Simulation summary

At the r²SCAN level, CaGeH (Cmcm) shows a calculated E_gap of 0.00 eV. According to r²SCAN, RbYbBr3 (Pnma) has a calculated E_gap of 0.87 eV. At the HSE06 level, Na5As2H (P4mm) shows a calculated E_gap of 0.97 eV. According to HSE06, Al2Be2S5 (C2) has a calculated E_gap of 3.87 eV. At the r²SCAN level, AlSrGeH (P3m1) shows a calculated E_gap of 1.02 eV. At the r2SCAN+rVV10 level, In2CdSe4 (P2/m) shows a calculated E_gap of 0.00 eV. In the lab, In2CdSe4 (phase not stated) shows a band gap of 1.55 eV (298 K). At the HSE06 level, GaRhNa2H6 (Fm-3m) shows a calculated E_gap of 0.00 eV. According to HSE06, BiSb3O6 (R-3m) has a calculated E_gap of 3.65 eV. According to an optimally tuned hybrid with spin-orbit coupling, Rb2Sn2O3 (R-3m) has a calculated E_gap of 2.32 eV. At the HSE06 level, Ca2NaIO6 (R-3) shows a calculated E_gap of 4.91 eV. At the r²SCAN level, PtBaAs2 (Cmcm) shows a calculated E_gap of 0.00 eV. According to HSE06, BeCaBr4 (Cmcm) has a calculated E_gap of 5.05 eV. According to r2SCANh, Nd2Zn3P4 (P63/mmc) (remark: 4f levels left out) has a calculated E_gap of 0.26 eV. At the r²SCAN level, LaBiSe3 (Pnma) shows a calculated E_gap of 1.52 eV. At the HSE06+D3 level, LuTeCl (Cmcm) shows a calculated E_gap of 1.57 eV. According to DD-r2SCANH with spin-orbit coupling, NbCu2NaS4 (Ama2) has a calculated E_gap of 3.09 eV. According to DD-r2SCANH with spin-orbit coupling, chalcopyrite GaLiTe2 (I-42d) has a calculated E_gap of 2.56 eV. When GaLiTe2 (I-42d) is measured, the band gap is 2.41 eV (chalcopyrite, single crystal, 298 K). According to HSE06 with spin-orbit coupling, CdBeSi2As4 (Pc) has a calculated E_gap of 1.54 eV. According to HSE06, LaOBr3 (Cmc21) has a calculated E_gap of 2.61 eV. At the HSE06 level, ordered AuBr0.5Cl0.5 (Pmma) shows a calculated E_gap of 2.50 eV. According to HSE06, YCa2H2F5 (P3m1) has a calculated E_gap of 3.71 eV. According to HSE06, YRbO2 (R-3m) has a calculated E_gap of 5.15 eV. According to HSE06, Be2K3F7 (C2221) has a calculated E_gap of 9.27 eV. At the HSE06 level, Li2ZnF4 (C2/m) shows a calculated E_gap of 7.62 eV. According to DD-r2SCANH with spin-orbit coupling, SnBaK2S4 (Cm) has a calculated E_gap of 4.27 eV. In the lab, SnBaK2S4 (trigonal, R3c) shows a band gap of 3.09 eV. According to vdW-DF3-opt2, Ir2TlO4 (P2/m) has a calculated E_gap of 0.00 eV. At the HSE06+D3 level, ZrCl2 (P63/mmc) shows a calculated E_gap of 1.32 eV. At the HSE06 level, PbSe (Cmcm) shows a calculated E_gap of 1.40 eV. When PbSe (phase not stated) is measured, the band gap is 0.27 eV (bulk). At the r²SCAN level, MgLi2H4 (I4/mmm) shows a calculated E_gap of 4.11 eV. According to HSE06, Ta2SrNa2O7 (I4/mmm) has a calculated E_gap of 3.72 eV. According to HSE06, TlReO4 (Pnma) has a calculated E_gap of 4.51 eV. According to r²SCAN, Zr2TiNbSb2 (P-4m2) has a calculated E_gap of 0.00 eV.